DFT results

crystal  space group  system  theory  WF [eV]
(112̄1) ZrCoGa surface  P6̄2m, #189  terminated by 2 Co, with 2 Zr beneath  DFT-r2SCAN  3.96
(101) Pd₅AlSi surface  P4/mmm, #123  Pd-terminated, with Pd and Pd beneath  DFT-r2SCAN  4.40
(010) TaNbB surface  Cmcm, #63  Ta-terminated, with Ta beneath  DFT-r2SCAN  3.95
(201̄) RhIr₅B₄ surface  C2/m, #12  terminated by a half-occupied layer of Rh, with IrB beneath  DFT-r2SCAN  4.77
Zr5Sn3  P63/mcm  (0001) surface, ending in Zr3Sn3 over 2 Zr  DFT-r2SCAN  4.16
(001) Ho₂Ni₂Pb surface  Cmmm, #65  Ni₂Pb-terminated, with 2 Ho beneath  DFT-r2SCAN  4.32